- In$_{3}$Ag$_{5}$Sb$_{4}$ (Pmm2, no. 25): GGA-PBEsol volume per atom 22.7 A^3/atom
- Al$_{2}$Sc$_{5}$N$_{7}$ (R-3m, no. 166): GGA-PBE D$_{calc}$ 4.193 g cm⁻³, average distance from each atom to its closest neighbor 2.187 angstrom, cell parameter a 3.119 angstrom, c lattice constant 53.15 angstrom, average distance from the Al site to its 6 nearest neighbors 2.127 angstrom